Calculations on the (100) facet of tetragonal Ir2CoNi (I-4m2, no. 119) (7.2 Å film) with PBEsol yield a surface energy of 3.11 J/m2.

Calculations on Fe incorporated on the Ir sublattice in monoclinic iridium diphosphide (P2_1/c, no. 14) (1 in 12) with r2SCAN yield a substitution energy of 1.98 eV.